Simulation summary

## gaseous Co(CO)(NO)(py)⁺, doublet, cation of: carbonyl(nitrosyl)(pyridine)cobalt
ωB97X-D3(BJ) results
distance from the cobalt centre to a ligand carbon atom: 1.923 angstrom
shortest distance from the central cobalt atom to a ligand nitrogen atom: 1.851 angstrom
maximum Co–N distance (central atom to ligand): 1.992 angstrom
smallest ∠(C–Co–N): 102 degrees
max. bond angle C-Co-N: 150 degrees
bond angle ∠(N–Co–N): 108 degrees